Relaxed structures from a DFT study of interstitial H near the interface of HfO2/SiO2 on Si(001)

They can include metastable forms and reference structures, such as a clean host or a free molecule. Learned potentials proposed many of the starting structures, and made any amorphous part.

A periodic cell (H5Hf33O130Si122, charge -1), relaxed in HSE06:
290
Lattice="10.8885 0 0 0 10.8885 0 1.0762 -0.3654 37.9438" pbc="T T T"
O 2.86 2.708 0.197
Si 4.039 3.831 0.298
O 8.315 8.089 0.253
Si 9.46 9.239 0.271
Si 1.597 1.711 0.434
Si 1.999 7.028 0.378
Si 4.102 9.368 0.437
Si 7.51 1.768 0.546
Si 7.196 6.947 0.516
Si 9.176 3.551 0.622
Si 2.827 0.032 1.631
Si 0.242 8.125 1.552
Si 8.481 -0.002 1.711
Si 5.681 2.752 1.653
Si 3.027 5.443 1.722
Si 8.305 5.358 1.813
Si 5.63 8.174 1.759
Si 0.098 2.74 1.865
Si 4.275 1.359 2.982
Si 9.784 6.773 3.003
Si 1.526 9.51 3.007
Si 1.56 4.14 3.073
Si 4.336 6.782 3.136
Si 7.034 9.556 3.05
Si 9.776 1.271 3.197
Si 6.923 4.075 3.165
Si 5.63 0.009 4.387
Si 2.928 2.722 4.376
Si 8.347 2.684 4.444
Si 0.214 5.47 4.444
Si 8.403 8.148 4.369
Si 2.909 8.17 4.392
Si 5.641 5.444 4.537
Si 0.252 10.816 4.497
Si 6.978 1.345 5.786
Si 1.604 1.355 5.786
Si 4.247 4.063 5.805
Si 9.732 4.073 5.775
Si 1.565 6.827 5.786
Si 7.056 6.818 5.802
Si 4.284 9.526 5.764
Si 9.731 9.479 5.798
Si 8.36 -0.021 7.115
Si 0.213 2.711 7.13
Si 5.634 2.714 7.139
Si 2.907 5.455 7.136
Si 5.661 8.174 7.135
Si 2.95 0.003 7.157
Si 8.392 5.433 7.161
Si 0.203 8.142 7.165
Si 9.715 1.345 8.474
Si 4.31 1.366 8.524
Si 1.558 4.099 8.492
Si 6.997 4.068 8.495
Si 4.292 6.795 8.489
Si 9.741 6.791 8.537
Si 1.568 9.515 8.496
Si 7.024 9.53 8.504
Si 11.055 -0.035 9.825
Si 8.347 2.693 9.848
Si 2.951 2.772 9.837
Si 5.691 0.013 9.865
Si 5.646 5.432 9.856
Si 11.096 5.428 9.884
Si 2.95 8.169 9.852
Si 8.365 8.162 9.877
Si 1.557 1.366 11.072
Si 9.681 4.07 11.195
Si 1.584 6.81 11.212
Si 6.984 6.802 11.219
Si 4.35 9.526 11.194
Si 7.025 1.347 11.283
Si 4.315 4.096 11.27
Si 9.706 9.524 11.262
Si 2.963 0.074 12.4
Si 11.058 2.642 12.433
Si 8.334 5.447 12.57
Si 2.966 5.512 12.6
Si 5.678 8.175 12.623
Si 11.11 8.162 12.573
Si 8.329 -0.05 12.689
Si 5.676 2.721 12.652
Si 1.532 4.034 13.699
Si 1.665 9.596 13.747
Si 4.278 1.304 13.923
Si 9.779 1.312 13.929
Si 9.728 6.804 13.92
Si 7.008 4.112 14.027
Si 4.252 6.922 14.043
Si 7.004 9.467 14.143
Si 2.626 2.515 15.061
Si 10.932 5.17 15.055
Si 0.557 0.176 15.163
Si 8.716 2.952 15.192
Si 3.282 8.779 15.225
Si 5.101 10.394 15.224
Si 5.849 5.768 15.304
Si 8.247 7.84 15.457
O 1.563 1.39 15.57
O 9.837 4.072 15.642
O 7.065 6.76 15.746
H 0.834 5.795 16.135
O 3.043 3.315 16.404
O 8.173 2.185 16.524
H 5.384 -0.062 16.621
O 11.221 10.265 16.573
O 5.091 5.427 16.698
O 2.511 8.689 16.696
O 8.926 8.107 16.928
Si 1.306 9.392 17.56
O 6.473 3.589 17.834
Si 7.846 2.749 18.013
Si 2.58 3.389 17.957
O 10.049 5.94 17.959
O 1.062 3.998 18.056
Si 5.306 4.672 18.107
Si 9.801 7.526 18.186
O 11.24 8.264 18.208
O 9.215 3.512 18.466
O 2.661 1.917 18.585
O 3.822 4.225 18.608
Si 10.499 4.523 18.634
O 1.976 10.29 18.719
O 7.406 1.578 19.003
O 5.94 5.6 19.261
Si 2.074 0.788 19.574
O 9.022 7.771 19.605
O 0.565 1.288 19.915
O 6.634 10.131 19.977
O 10.716 4.775 20.194
Si 7.509 0.592 20.276
O 9.111 0.313 20.394
Si 6.375 5.255 20.789
O 2.938 0.64 20.914
O 7.815 4.594 21.05
Si 10.358 1.072 21.06
Si 9.203 8.035 21.206
Hf 5.973 8.874 21.333
O 5.267 4.237 21.419
O 6.376 6.736 21.459
O 3.222 5.814 21.641
O 10.374 8.995 21.553
O 7.081 1.214 21.684
Hf 9.704 4.5 21.813
O 4.123 8.276 21.754
O 10.003 2.461 21.88
O 7.863 8.615 22.02
O 9.328 6.627 22.059
O 1.549 7.774 22.124
O 2.875 3.203 22.199
Si 3.886 4.447 22.198
Si 3.012 7.258 22.328
O 10.965 0.318 22.354
O 5.343 10.337 22.605
Hf 3.204 1.109 22.849
O 11.27 4.803 23.117
Hf 0.695 9.3 23.105
Hf 7.568 6.711 23.301
O 2.59 10.019 23.314
Hf 6.542 0.89 23.587
O 4.931 2.03 23.6
O 1.578 1.847 23.703
O 3.829 4.716 23.835
O 6.456 5.112 23.778
O 8.843 4.891 23.896
Hf 10.434 1.596 23.978
O 8.39 2.024 24.006
O 3.345 7.302 23.999
O 5.861 7.687 24
Hf 1.872 3.855 24.169
Hf 4.412 9.273 24.172
O 11.427 7.884 24.616
O 10.64 -0.232 24.741
Hf 10.416 6.064 24.668
O 8.706 7.454 24.774
Hf 7.478 3.65 24.941
O 6.222 10.162 24.912
Hf 5.027 6.003 24.98
O 3.744 0.41 25.118
O 11.039 3.111 25.269
O 1.386 5.538 25.358
O 6.563 1.699 25.583
O 5.601 4.106 25.836
O 2.748 3.049 25.883
Hf 4.617 2.268 26.03
Hf 2.08 7.358 25.97
O 3.659 8.792 26.024
O 6.68 6.282 26.321
O 3.72 6.129 26.532
O 8.596 9.734 26.53
O 9.841 6.049 26.554
O 8.032 3.719 26.824
Hf 8.292 7.557 26.799
Hf 10.49 10.456 26.782
Hf 6.776 10.578 26.804
O 1.474 0.813 26.86
O 1.248 9.141 26.887
Hf 3.002 10.475 26.93
O 9.957 1.486 27.006
Hf 1.003 2.757 27.165
O 4.789 0.631 27.405
O 6.474 8.749 27.616
Hf 6.519 4.798 27.807
O 1.557 6.777 27.934
O 5.111 3.133 27.998
O 9.913 7.968 28.075
O 7.377 1.034 28.204
O 10.425 3.926 28.178
Hf 8.898 2.504 28.345
O 2.343 3.868 28.317
Hf 3.261 5.764 28.527
O 8.091 6.061 28.458
Hf 10.047 5.886 28.681
O 5.305 6.074 28.886
H 3.626 7.68 28.858
O 2.664 9.865 28.928
O 10.603 10.371 28.868
Hf 11.676 8.557 28.98
Hf 5.689 1.667 29.256
O 0.972 1.919 29.347
Hf 5.591 8.125 29.345
O 7.291 3.426 29.386
O 5.405 10.46 29.707
O 3.762 1.534 29.925
O 11.076 6.967 30.141
O 9.303 1.906 30.249
Hf 2.407 3.026 30.175
O 2.921 5.16 30.395
O 7.202 8.046 30.397
Hf 10.912 0.53 30.573
Hf 3.605 10.387 30.556
O 9.547 4.645 30.775
O 11.748 9.384 30.899
O 4.443 8.53 31.001
O 5.859 2.514 31.251
Hf 7.929 3.278 31.364
O 1.943 0.864 31.624
O 1.089 3.718 31.644
Si 7.657 8.392 31.896
Si 10.601 4.5 31.974
O 3.524 3.421 32.069
O 7.079 4.941 32.119
O 9.14 7.877 32.149
Hf 11.125 7.875 32.124
O 7.472 9.967 32.218
O 9.89 0.123 32.264
O 2.391 7.241 32.296
Si 4.832 2.615 32.511
Hf 2.519 5.218 32.459
O 7.834 1.728 32.596
O 11.24 5.823 32.629
O 3.188 9.86 32.758
Si 8.404 0.252 32.867
O 4.24 1.144 32.901
O 6.52 7.617 32.853
Si 2.731 0.497 33.011
O 4.733 5.975 32.971
Hf 4.053 7.984 32.991
O 9.827 3.588 33.108
Si 6.379 5.96 33.124
O 5.428 3.309 33.867
O 11.146 8.699 33.949
O 1.911 0.806 34.334
O 2.44 5.211 34.433
O 8.22 0.055 34.496
O 7.168 5.814 34.552
Si 10.001 3.428 34.751
O 3.413 7.631 34.87
O 11.52 2.895 35.147
O 8.822 2.468 35.26
O 9.611 4.879 35.338
O 9.245 7.431 35.289
O 3.494 2.523 35.382
Si 5.117 2.783 35.384
Si 2.441 6.459 35.448
Si 10.738 8.112 35.373
Si 7.819 1.22 35.533
O 6.211 1.568 35.533
Si 1.961 1.956 35.474
Si 8.466 6.032 35.504
O 11.82 6.976 35.758
O 5.438 3.773 36.648
O 10.782 9.191 36.628
O 1.874 1.245 36.934
O 2.855 5.881 36.922
O 8.162 0.759 37.043
O 7.848 5.976 37.01
H 10.745 3.627 37.249
H 5.826 9.575 37.173
O 4.093 7.872 37.923

A periodic cell (H9Hf66O260Si244, charge +1), relaxed in HSE06:
579
Lattice="10.8885 10.8885 0 -10.8885 10.8885 0 1.0762 -0.3654 37.9438" pbc="T T T"
O -8.036 13.608 0.143
O 2.852 13.607 0.144
O -2.568 8.102 0.199
O -2.561 18.989 0.214
Si -1.426 9.256 0.265
Si -6.859 14.731 0.289
Si 4.03 14.729 0.285
Si -1.43 20.151 0.31
Si 1.595 1.722 0.421
Si 2.005 7.05 0.377
Si -6.785 9.386 0.433
Si 4.105 9.383 0.43
Si 1.598 12.608 0.43
Si 2.004 17.942 0.395
Si -3.689 6.968 0.498
Si -3.687 17.857 0.512
Si -1.716 3.565 0.619
Si -3.384 12.678 0.59
Si 7.499 12.678 0.579
Si -1.713 14.454 0.628
Si 0.243 8.142 1.548
Si -8.061 10.939 1.626
Si 2.829 10.935 1.627
Si 0.245 19.032 1.571
Si 3.024 5.454 1.716
Si -5.254 8.189 1.748
Si -2.406 10.895 1.718
Si 8.469 10.905 1.732
Si -5.22 13.664 1.665
Si 5.668 13.664 1.663
Si 3.028 16.341 1.72
Si -2.581 5.38 1.8
Si 5.632 8.19 1.753
Si -2.58 16.267 1.809
Si 0.099 2.757 1.853
Si 0.103 13.645 1.86
Si -1.104 6.788 2.994
Si -9.358 9.534 3.008
Si 1.526 9.528 3
Si -3.856 9.565 3.049
Si -6.62 12.263 2.982
Si 4.269 12.262 2.982
Si -1.105 17.675 3.007
Si 1.557 4.153 3.065
Si -6.546 6.796 3.126
Si 4.338 6.794 3.126
Si 7.026 9.566 3.058
Si 1.559 15.042 3.07
Si -1.106 1.292 3.195
Si -3.967 4.105 3.157
Si -1.105 12.173 3.192
Si -3.968 14.991 3.162
Si -2.542 2.707 4.435
Si 0.211 5.485 4.436
Si -7.975 8.186 4.386
Si -2.484 8.159 4.368
Si 2.909 8.185 4.383
Si -5.259 10.912 4.382
Si 5.625 10.914 4.388
Si -7.964 13.625 4.376
Si -2.541 13.59 4.433
Si 2.927 13.624 4.378
Si 0.213 16.371 4.443
Si -2.486 19.049 4.374
Si -5.247 5.464 4.535
Si -10.635 10.835 4.497
Si 0.256 10.831 4.495
Si -5.249 16.352 4.536
Si -1.158 4.09 5.768
Si 4.248 4.078 5.799
Si -3.832 6.832 5.8
Si 1.565 6.841 5.775
Si 7.054 6.831 5.802
Si -6.603 9.54 5.758
Si -1.154 9.492 5.791
Si 4.281 9.539 5.758
Si -3.908 12.248 5.776
Si -9.284 12.259 5.785
Si 1.604 12.256 5.784
Si 6.98 12.25 5.777
Si -1.158 14.974 5.769
Si 4.25 14.967 5.799
Si 1.567 17.731 5.777
Si -1.154 20.383 5.793
Si 0.211 2.727 7.126
Si 2.908 5.47 7.129
Si -5.227 8.189 7.132
Si 5.659 8.189 7.133
Si -2.527 10.883 7.106
Si 8.361 10.884 7.108
Si -5.253 13.615 7.133
Si 0.212 13.613 7.127
Si 5.636 13.616 7.134
Si 2.909 16.358 7.13
Si -2.497 5.447 7.159
Si 0.205 8.155 7.159
Si -7.937 10.904 7.154
Si 2.949 10.903 7.156
Si -2.497 16.333 7.158
Si 0.206 19.044 7.16
Si -1.174 1.36 8.466
Si -3.89 4.081 8.489
Si 1.559 4.114 8.482
Si -6.595 6.808 8.482
Si -1.146 6.805 8.529
Si 4.292 6.808 8.483
Si -9.318 9.528 8.49
Si -3.862 9.545 8.493
Si 1.569 9.527 8.491
Si 7.025 9.546 8.493
Si -1.174 12.247 8.466
Si -6.575 12.265 8.516
Si 4.313 12.265 8.516
Si -3.891 14.968 8.489
Si 1.559 15.002 8.481
Si -1.146 17.693 8.528
Si 2.952 2.784 9.826
Si -7.937 8.18 9.848
Si 2.951 8.18 9.849
Si 0.167 10.867 9.819
Si 11.056 10.868 9.818
Si -2.542 13.594 9.844
Si 8.347 13.595 9.844
Si 2.952 13.672 9.826
Si -5.241 5.445 9.851
Si 0.21 5.441 9.877
Si 5.647 5.445 9.851
Si -2.522 8.177 9.868
Si 8.366 8.177 9.867
Si -5.195 10.911 9.86
Si 5.694 10.911 9.861
Si 0.21 16.33 9.876
Si 1.562 1.378 11.059
Si 1.561 12.266 11.059
Si -1.204 4.084 11.182
Si -3.902 6.817 11.206
Si 1.585 6.821 11.207
Si 6.987 6.817 11.206
Si -6.533 9.533 11.186
Si 4.355 9.532 11.187
Si -1.204 14.973 11.182
Si 1.585 17.71 11.206
Si 4.315 4.105 11.259
Si -1.184 9.538 11.254
Si 9.705 9.538 11.252
Si -3.862 12.246 11.276
Si 7.027 12.246 11.276
Si 4.315 14.993 11.258
Si 0.174 2.653 12.416
Si -7.92 10.974 12.387
Si 2.968 10.973 12.387
Si 0.173 13.542 12.416
Si -2.55 5.465 12.556
Si 2.966 5.517 12.593
Si -5.207 8.181 12.62
Si 0.219 8.175 12.565
Si 5.683 8.181 12.621
Si -5.212 13.619 12.644
Si 5.676 13.618 12.644
Si -2.55 16.355 12.557
Si 2.965 16.405 12.592
Si 0.22 19.064 12.565
Si -2.558 10.85 12.686
Si 8.331 10.85 12.685
Si 1.529 4.043 13.688
Si -9.22 9.607 13.729
Si 1.668 9.606 13.729
Si 1.529 14.932 13.688
Si -1.16 6.818 13.913
Si -6.61 12.203 13.913
Si -1.101 12.212 13.91
Si 4.278 12.203 13.913
Si 9.789 12.212 13.91
Si -1.158 17.708 13.914
Si -6.636 6.922 14.034
Si 4.253 6.922 14.036
Si -3.876 15.015 14.005
Si 7.013 15.014 14.004
Si -3.885 9.48 14.138
Si 7.005 9.481 14.139
Si 2.621 2.522 15.047
Si 0.044 5.181 15.046
Si 2.62 13.409 15.046
Si 0.045 16.07 15.046
Si 0.566 0.191 15.146
Si 0.564 11.078 15.145
Si -2.162 2.972 15.162
Si -7.609 8.777 15.201
Si 3.281 8.779 15.201
Si -5.792 10.403 15.216
Si 5.098 10.404 15.215
Si -2.162 13.863 15.162
Si -5.031 5.769 15.295
Si 5.859 5.77 15.298
Si -2.649 7.846 15.449
Si 8.242 7.848 15.453
O 1.565 1.401 15.591
O 1.563 12.288 15.589
O -1.049 4.086 15.651
O -1.049 14.976 15.65
O -3.826 6.766 15.756
O 7.065 6.767 15.756
H 0.829 5.803 16.134
H 0.83 16.692 16.134
O 3.05 3.342 16.384
O 3.046 14.227 16.386
O 0.321 10.255 16.547
O -2.721 13.099 16.495
O 8.168 13.094 16.494
O 0.323 21.145 16.549
H -5.515 10.83 16.617
H 5.375 10.831 16.616
O 5.134 5.402 16.711
O 2.499 8.661 16.672
O 5.13 16.285 16.705
O 2.496 19.544 16.672
O -1.978 8.103 16.939
O -1.978 18.991 16.944
Si 1.293 9.37 17.514
Si 1.294 20.258 17.515
Si 2.589 3.399 17.929
Si 2.586 14.285 17.931
O -4.417 14.433 17.916
O 6.471 14.43 17.911
O -0.849 5.932 17.98
Si -3.023 13.617 17.992
Si 7.864 13.613 17.991
O -0.844 16.822 17.986
O 1.07 3.997 18.065
Si 5.316 4.652 18.116
O 1.069 14.886 18.07
Si 5.313 15.535 18.11
Si -1.093 7.52 18.174
O 0.342 8.26 18.206
Si -1.094 18.41 18.182
O 0.34 19.155 18.213
O -1.667 3.492 18.478
O -8.215 12.804 18.542
O 2.665 12.802 18.544
O -1.666 14.383 18.48
O 3.824 4.222 18.616
Si -0.387 4.51 18.622
O 3.824 15.104 18.615
Si -0.387 15.4 18.628
O -8.912 10.27 18.676
O 1.968 10.27 18.679
O -3.402 12.392 18.95
O 7.482 12.392 18.953
O -4.952 5.574 19.287
O 5.941 5.577 19.294
Si -8.819 11.665 19.49
Si 2.064 11.663 19.494
O -1.859 7.761 19.618
O -1.861 18.642 19.627
O 0.566 1.284 19.861
O 0.563 12.17 19.877
O -4.213 10.088 19.967
O 6.676 10.083 19.972
O -0.176 4.748 20.198
Si -3.349 11.449 20.24
Si 7.543 11.443 20.239
O -0.176 15.635 20.205
O 9.135 11.149 20.445
O -1.759 11.156 20.46
Si -4.516 5.194 20.797
O -7.957 11.505 20.844
O 2.932 11.501 20.845
Si -4.506 16.088 20.804
Si -0.487 1.042 21.031
Si -0.49 11.934 21.048
O -3.073 4.551 21.095
O -3.064 15.442 21.099
Si -1.688 7.996 21.212
Si -1.687 18.884 21.22
Hf -4.887 8.803 21.275
Hf 6.003 8.805 21.288
O -5.606 15.062 21.445
O 5.272 15.057 21.438
O -4.529 6.665 21.503
O 6.373 6.669 21.511
O -0.537 8.958 21.624
O -3.822 12.118 21.624
O 7.08 12.108 21.628
O -0.535 19.851 21.617
O 3.256 5.783 21.674
O 3.25 16.668 21.672
Hf -1.174 4.481 21.804
Hf -1.17 15.368 21.815
O -0.85 2.424 21.88
O -6.728 8.248 21.908
O 4.16 8.251 21.895
O -0.845 13.316 21.899
O -3.042 8.558 22.026
O 7.853 8.563 22.04
O -1.569 6.585 22.063
O -1.563 17.479 22.084
O 1.563 18.617 22.147
O 2.848 3.178 22.171
Si 3.891 4.392 22.195
O 1.563 7.725 22.152
O 2.839 14.061 22.173
Si 3.883 15.275 22.194
O 0.185 0.302 22.311
O 0.173 11.184 22.326
Si 3.022 7.211 22.375
Si 3.019 18.094 22.376
O -5.459 10.263 22.564
O 5.428 10.267 22.576
Hf 3.13 11.941 22.75
Hf -7.76 11.95 22.751
O 0.385 4.821 23.141
Hf 0.703 9.253 23.126
Hf 0.705 20.149 23.115
O 0.391 15.723 23.152
Hf -3.314 6.636 23.311
O -8.286 9.986 23.276
O 2.603 9.983 23.28
Hf -3.31 17.537 23.329
Hf -4.312 11.751 23.506
Hf 6.583 11.751 23.511
O -6.003 12.835 23.56
O 4.884 12.828 23.561
O 1.589 1.845 23.719
O 1.589 12.723 23.723
O -4.421 5.011 23.837
O -4.414 15.914 23.843
Hf -0.449 1.579 23.913
O 3.848 4.618 23.852
O -2.037 4.878 23.942
Hf -0.449 12.442 23.941
O 3.841 15.502 23.851
O 3.35 7.229 24.049
O -2.481 12.88 23.999
O 8.409 12.894 23.996
O -2.029 15.766 23.958
O -5.009 7.608 24.055
O 5.883 7.62 24.057
Hf -6.438 9.203 24.108
Hf 4.451 9.213 24.127
O 3.344 18.111 24.051
Hf 1.845 3.855 24.167
Hf 1.843 14.732 24.169
Hf -0.467 6.049 24.719
O 0.571 7.846 24.66
O -0.244 10.622 24.727
O 10.625 10.644 24.707
Hf -0.461 16.941 24.722
O 0.571 18.739 24.654
O -2.171 7.446 24.774
O -2.17 18.329 24.812
O -4.674 10.166 24.881
O 6.25 10.166 24.89
Hf 5.04 5.938 24.995
Hf -3.383 14.504 25.012
Hf 7.503 14.508 25.018
Hf 5.048 16.812 24.994
O -7.178 11.243 25.072
O 3.732 11.216 25.081
O 0.114 3.086 25.246
O 0.116 13.965 25.252
O 1.37 5.5 25.452
O -4.321 12.579 25.517
O 6.576 12.58 25.517
O 1.367 16.39 25.462
Hf -6.356 13.096 25.691
Hf 4.537 13.082 25.69
O 2.713 3.033 25.887
O 2.713 13.906 25.885
O -5.298 14.914 25.948
Hf 2.155 7.332 26.006
O -7.191 8.8 26.019
O 3.714 8.782 26.029
O 5.583 14.901 25.957
Hf 2.161 18.223 25.992
O -4.199 6.281 26.344
O 6.694 6.298 26.354
O 3.751 6.036 26.511
O -2.28 9.769 26.507
O 3.747 16.914 26.505
O -1.109 6.01 26.599
O 8.648 9.732 26.57
O -1.092 16.919 26.628
Hf -4.058 10.649 26.733
Hf 6.864 10.649 26.744
O 1.464 0.803 26.843
Hf -2.588 7.586 26.772
Hf 8.3 7.564 26.812
Hf -0.357 10.423 26.778
Hf 10.545 10.495 26.753
O -2.903 3.771 26.917
O 1.291 9.132 26.874
Hf -7.856 10.503 26.901
Hf 3.033 10.478 26.919
O 1.464 11.664 26.86
O -2.902 14.647 26.91
O 1.253 20.025 26.872
O -0.966 1.493 27.027
O -0.959 12.34 27.025
Hf 0.936 2.745 27.145
Hf 0.941 13.595 27.138
O -6.208 11.812 27.346
O 4.686 11.825 27.355
O -4.393 8.845 27.563
O 6.489 8.857 27.568
Hf -4.369 4.928 27.91
Hf -4.4 15.795 27.892
O -0.91 7.948 28.008
O 1.936 6.914 28.065
O 1.996 17.844 28.05
O -0.504 3.93 28.2
O -3.639 12.026 28.172
O 7.258 12.041 28.175
O -0.513 14.784 28.177
O -0.917 18.734 28.218
O 2.234 3.809 28.315
O 2.236 14.679 28.311
Hf -2.032 13.357 28.368
Hf 8.868 13.406 28.382
Hf 3.371 5.492 28.497
O -5.993 14.582 28.485
O 4.888 14.63 28.527
Hf 3.41 16.359 28.467
O -2.863 6.19 28.552
O -2.877 17.023 28.558
Hf -0.93 5.874 28.74
Hf -0.968 16.676 28.738
O 5.212 6.418 28.85
O 10.641 10.336 28.832
O -5.678 6.421 28.862
O 2.783 9.723 28.884
O -8.131 9.762 28.882
O -0.266 10.337 28.862
Hf 0.863 19.432 28.932
Hf 0.832 8.522 28.976
Hf -5.301 12.777 29.205
Hf 5.581 12.766 29.203
O 0.917 1.882 29.353
Hf -5.122 8.359 29.395
Hf 5.747 8.357 29.393
O 0.898 12.771 29.37
O -3.591 14.35 29.404
O 7.296 14.36 29.41
O -5.486 10.511 29.655
O 5.395 10.534 29.67
O -7.167 12.418 29.901
O 3.7 12.427 29.894
O 0.168 6.948 30.107
O 0.447 17.636 30.104
Hf 2.348 2.993 30.195
Hf 2.314 13.882 30.191
H 1.278 17.092 30.183
O 7.379 8.234 30.339
O 9.267 12.749 30.26
O -1.633 12.758 30.261
O 2.666 16.135 30.337
O 2.88 5.123 30.377
O -3.517 8.237 30.385
Hf -7.274 10.396 30.534
Hf 3.597 10.398 30.538
Hf -0.01 11.368 30.587
Hf 10.882 11.381 30.561
O -1.35 4.642 30.761
O -1.302 15.534 30.77
O -6.476 8.509 30.906
O 4.42 8.518 30.913
O 0.894 9.364 30.885
O 0.842 20.187 30.862
O 5.876 13.346 31.243
O -5.034 13.383 31.244
Hf -2.959 14.125 31.399
Hf 7.933 14.126 31.406
O 1.927 0.819 31.588
O 1.913 11.743 31.606
O 1.062 3.686 31.668
O 1.089 14.57 31.735
Si 7.762 8.402 31.897
O 3.588 14.375 31.941
Si -0.307 4.495 31.975
Si -3.183 8.41 31.953
Si -0.285 15.386 32.015
O 3.511 3.401 32.053
O -3.839 4.909 32.089
Hf 0.262 7.869 32.145
O -3.799 15.806 32.093
O -1.65 18.718 32.08
O -1.728 7.838 32.2
O 2.398 7.225 32.261
O 7.54 9.94 32.307
O -1.027 10.971 32.271
O 9.923 11.004 32.288
O 2.411 18.123 32.298
Hf 0.318 18.801 32.26
O -3.438 9.947 32.355
Hf 2.511 5.195 32.462
Si -6.067 13.487 32.508
Si 4.831 13.51 32.484
Hf 2.562 16.092 32.501
O 0.357 5.816 32.608
O -3.069 12.596 32.63
O 7.843 12.591 32.632
O 0.367 16.725 32.627
O 6.587 7.585 32.736
O -7.703 9.837 32.711
O 3.209 9.865 32.706
O -4.396 7.584 32.758
O -6.66 12.001 32.841
Si -2.484 11.136 32.941
Si 8.45 11.138 32.934
O 4.188 12.064 32.856
O 4.718 16.846 32.947
O 4.763 5.99 32.951
Hf -6.801 7.983 32.98
Hf 4.045 7.966 32.973
Si -8.17 11.364 32.991
Si 2.705 11.375 32.999
O -1.113 3.599 33.09
Si -4.516 5.932 33.103
Si 6.411 5.954 33.095
O -1.111 14.494 33.113
O -5.468 14.181 33.849
O 5.401 14.204 33.841
O 0.281 8.714 33.932
O 0.263 19.679 33.991
O 1.903 0.795 34.305
O 1.89 11.672 34.32
O 2.455 5.224 34.416
O 2.439 16.115 34.443
O -3.709 5.84 34.511
O -3.685 16.733 34.515
O -2.619 10.969 34.562
O 8.277 10.956 34.552
Si -0.904 3.439 34.753
O 3.407 7.64 34.821
Si -0.904 14.33 34.776
O 3.442 18.519 34.827
O 0.621 2.889 35.096
O 0.618 13.773 35.113
O -1.639 7.457 35.246
O 3.481 2.519 35.328
O -1.27 4.908 35.3
O -2.103 13.402 35.279
O 3.475 13.406 35.329
O 8.794 13.389 35.262
O -1.252 15.805 35.322
O -1.625 18.354 35.257
Si 2.442 6.47 35.445
Si -0.146 8.134 35.369
Si -5.784 13.671 35.383
Si 5.1 13.668 35.373
Si -0.15 19.051 35.42
Si 1.95 1.95 35.456
Si -2.416 6.058 35.489
O -4.691 12.452 35.519
O 6.2 12.454 35.487
Si 1.945 12.829 35.468
Si -2.405 16.951 35.501
Si 2.456 17.372 35.462
Si -3.079 12.135 35.581
Si 7.812 12.129 35.563
O 0.929 6.98 35.713
O 0.949 17.91 35.71
O -0.09 9.208 36.611
O -5.46 14.673 36.625
O 5.427 14.664 36.619
O -0.091 20.117 36.657
O 1.869 1.246 36.908
O 2.861 5.908 36.907
O 1.869 12.127 36.92
O 2.854 16.803 36.922
O -3.043 6.001 36.98
O -3.036 16.897 36.99
O -2.746 11.68 37.079
O 8.131 11.683 37.068
H -0.169 3.62 37.228
H -5.068 9.59 37.161
H 5.827 9.59 37.162
H -0.165 14.511 37.238
O -6.798 7.892 37.904
O 4.097 7.888 37.896
